{"compound": "Ni13Co2", "space_group": "P-1", "method": "DFT (r2SCAN)", "elastic constant C11 [GPa]": 394, "elastic constant C12 [GPa]": 118, "elastic constant C13 [GPa]": 149, "elastic constant C22 [GPa]": 421, "elastic constant C23 [GPa]": 120, "elastic constant C33 [GPa]": 389}
{"compound": "In4AuIrY2", "space_group": "Amm2", "method": "DFT (r2SCAN)", "unscreened Drude plasma energy [eV]": 3.64, "smallest principal value of unscreened ħω_p [eV]": 2.77, "lowest plasmon excitation energy [eV]": 12.59, "LSPR quality factor −ε′/ε″ (λ = 633 nm)": 0.01, "solar absorptance α_s (opaque) [%]": 45, "fraction of daylight transmitted by a 10-nm-thick film [%]": 23}